First-principles data

At the r2SCAN+rVV10 level, B-doped layered hexagonal Al0.67Sc0.33N (8.33% of cation sites, layers held flat) (clamped to the wurtzite phase's (0001) plane at +3% biaxial strain, one quasi-random Al28Sc16B4N48 cell) shows a mean Bader charge of Al of 2.51 e, a mean Bader charge of Sc of 1.88 e, a mean Bader charge of B of 2.23 e and a mean Bader charge of N of -2.27 e.
According to r2SCAN+rVV10, Dy-doped layered hexagonal AlN (16.7% of cation sites, layers held flat) (stress-free, one quasi-random Al40Dy8N48 cell) has a mean Bader charge of Al of 2.51 e, a mean Bader charge of Dy of 1.87 e and a mean Bader charge of N of -2.40 e.